| Formula | Space group | Case | Method | Remark | Result |
|---|---|---|---|---|---|
| Co11Dy3B4 | #191 | (0001) surface plane | PET-MAD, on structures that it relaxed and DFT didn't | on the Co side of (0001), next to Co | barrier to splitting adsorbed NH3 by a learned potential, which relaxed the structures 0.56 eV; transition-state energy for splitting NH3 by a learned potential, which relaxed the structures -0.63 eV; energy of NH3's fragments side by side by a learned potential, which relaxed the structures -2.10 eV |
| TaBaN2 | #129 | (001) surface plane | PET-MAD, on structures that it relaxed and DFT didn't | on (001), N next to Ba, H to Ba and N | barrier to splitting adsorbed NH3 by a learned potential, which relaxed the structures 0.63 eV; transition-state energy for splitting NH3 by a learned potential, which relaxed the structures -0.07 eV |